First-principles data

According to PBEsol+DMFT, Co2Ag2CuRu (space group No. 12) has a maximum PM-phase persistent d-shell moment of 1.414 Bohr magnetons, a largest instantaneous d-shell magnetic moment of 1.809 Bohr magnetons and a quasiparticle mass renormalization of 2.769.
According to PBEsol+DMFT, Mg substituting for Ti (site 1 of 2) in Ti2Ir2Co2GaAl (space group P-4m2) (1 in 8) has a maximum PM-phase persistent d-shell moment of 0.669 Bohr magnetons and a largest instantaneous d-shell magnetic moment of 1.542 Bohr magnetons.
At the PBEsol+DMFT level, CaFe4Sb12 (space group No. 204) shows a maximum PM-phase persistent d-shell moment of 0.624 Bohr magnetons and a largest instantaneous d-shell magnetic moment of 1.735 Bohr magnetons.
According to PBEsol+DMFT, substitutional P on the Te site (P_Te) in Zr6RuTe2 (space group No. 157) (substitution level 1/6) has a maximum PM-phase persistent d-shell moment of 0.054 Bohr magnetons and a largest instantaneous d-shell magnetic moment of 1.515 Bohr magnetons.
According to PBEsol+DMFT, Zr2VTe6 (space group No. 12) has a maximum PM-phase persistent d-shell moment of 1.860 Bohr magnetons, a largest instantaneous d-shell magnetic moment of 2.432 Bohr magnetons and a quasiparticle mass renormalization of 2.809.
At the PBEsol+DMFT level, substitutional Mn on the Cr site (Mn_Cr) (site 2 of 2) in CrTiTaC3 (space group No. 8) (substitution level 1/4) (remark: doubtful: the cells may differ in a second way, such as a distortion that only some of them made, so their differences needn't come from the stated change) shows a maximum PM-phase persistent d-shell moment of 1.991 Bohr magnetons.
At the PBEsol+DMFT level, the (110) facet of Zr3Fe2Rh (space group No. 123) (d_slab = 9.0 Å) shows a maximum PM-phase persistent d-shell moment of 0.847 Bohr magnetons, a largest instantaneous d-shell magnetic moment of 1.967 Bohr magnetons and a quasiparticle mass renormalization of 1.653.
At the PBEsol+DMFT level, Ta2Nb2Ir5 (space group No. 71) shows a maximum PM-phase persistent d-shell moment of 0.071 Bohr magnetons, a largest instantaneous d-shell magnetic moment of 1.698 Bohr magnetons and a quasiparticle mass renormalization of 1.033.